Q: What does r²SCAN+rVV10 give for a surface O atom (bonded to 2 In, and to C of the adsorbate; 0.7 Å below the adsorbate-free surface's top heavy atom) beside intact adsorbed HCOOH on In$_2$O$_3$(111) (bixbyite, hydroxylated, bridging OH: 3.4 nm⁻²) (adsorbate coverage of 0.56 per nm²) (remark: at best metastable, as a reacted form is lower)?
A: The shortest O–In bond is 2.12 Å, the maximum O–In bond length is 2.19 Å and the length of the O-C bond to the adsorbed species is 1.42 Å.